Q: What does MS2 give for AlCuSTe [#40]?
A: The calculated energy gap is 0.00 eV.

Q: What does PBEsol+DMFT give for SnTi6Zn [#123] (-0.75% biaxial strain parallel to (001))?
A: The calculated energy gap is 0.00 eV.

Task: estimate the mBEEF result for Cd3Se3Te2Zn2 [#160] (P = 2 GPa).
Answer: calculated energy gap 0.00 eV

Task: estimate the r2SCAN result for Al3As3GaSb [#156] (+2.4% biaxial strain parallel to (0001)).
Answer: calculated energy gap 0.19 eV

Q: What does HSEsol give for O7Sn2Ta2 [#12] (+3% biaxial strain parallel to (001))?
A: The calculated energy gap is 2.68 eV.

Q: What does MS2 give for InSnTi6 [#25]?
A: The calculated energy gap is 0.00 eV.

Task: estimate the optB86b-vdW result for C4Hf2TaV3 [#164] (keeping the Ti2TaV3C4 lattice).
Answer: calculated energy gap 0.00 eV

Q: What does LDA give for Mg4HgTe5 [R-3m]?
A: The calculated energy gap is 0.00 eV.

Task: estimate the N12-SX result for CdGa4Sb4Se [#160].
Answer: calculated energy gap 0.77 eV

Task: estimate the PBEsol+DMFT result for HfTiGe [P4/nmm] (+1% biaxial strain in the (110) plane).
Answer: calculated energy gap 0.00 eV

Q: What does PBEsol give for Fe5Ge2 [#72] (-2% biaxial strain parallel to (001))?
A: The calculated energy gap is 0.00 eV.

Task: estimate the HSE06+D3 result for C5H5FIN [#11] (P = 4.5 GPa).
Answer: calculated energy gap 2.76 eV